{"compound": "freestanding (001)-oriented HfO2 thin film 6 cation layers thick, cut from the ferroelectric orthorhombic Pca2_1 phase", "system": "polar axis c, 1×2 cell, with 2 × (OH⁻ added on the positive face and H⁺ added on the negative face), doped with 1 Ce for Hf per 52 Å² cell, dopants in the outermost cation layer at the polarization's negative face", "method": "one-shot HSE06 on r2SCAN+rVV10 orbitals and geometries", "remark": "the same calculation in r2SCAN+rVV10 missed its lab check; includes a lasting rearrangement of the host with the dopants in the middle", "segregation energy from the film's middle (negative if favorable) [eV per Ce]": -0.863}